Computed values

Formula & Space group & Case & Functional & Result \\
\hline
Sr2HfPtO6 & C2/m & at 10 GPa & PBEsol+SOC & theoretical Eg 1.78 eV \\
C2F6Br5SeTa & Cmc2_1 & - & rVV10 & average volume per atom 23.0 Å^3/atom \\
ordered W0.25Mo0.75Se2 & P-6m2 & - & rev-vdW-DF2 & average volume per atom 20.5 Å^3/atom \\
Au3CoSn3 & R-3 & - & r2SCAN & theoretical Eg 0.00 eV \\